Calculated properties

Calculations on monoclinic Cu3VS3 in #8 with r2SCAN+rVV10 yield a net magnetization of 0.01 μB/atom.